Simulation summary

formula	system	theory	remark	radius of the largest void, to the nearest nucleus (at 21% strain) [Å]	largest lateral slip between neighbouring atoms (at 21% strain) [Å]
Σ = 5 (210) symmetric tilt boundary about [001] in fcc copper decorated with substitutional titanium	one Ti atom per 0.14 nm² of boundary, pulled along its normal at 0 K with the lateral lattice held, 30-site bicrystal 3.6 Å across at its narrowest with boundaries 12 Å apart, strain counted from the clean bicrystal's length	DFT-r2SCAN	not fully relaxed	2.6	1.0